Simulation summary

PbHg$_2$ZnTe$_4$ (I$\bar{4}$)
functional: vdW-DF-C09
average electron effective mass: 0.22 mₑ

BN (Fmm2), +1.5% shear strain between [100] and [010]
functional: rev-vdW-DF2
average electron effective mass: 0.47 mₑ